Simulation summary

Crystal, Space group, Method, Remark, Ratio of bulk modulus to shear modulus, Longitudinal speed of sound [km s⁻¹], Transverse sound velocity [km s⁻¹], Mean sound velocity vm [km s⁻¹], θ_Debye [K], Minimum phonon thermal conductivity [W/m-K]
Ir2MgB2, Fddd, r2SCAN, "metallic, and in good metals electrons carry most of the heat", 3.36, 5.00, 2.31, 2.60, 324, 0.94